Simulation summary

With rev-vdW-DF2, we obtain for extra H atom on CoAl(110) (Al/Co termination) at a pre-existing H coverage of 6.6 nm⁻² (surface cell area 0.91 nm²) a shortest interfacial H–Co bond, adsorbate H to surface Co of 1.71 Å.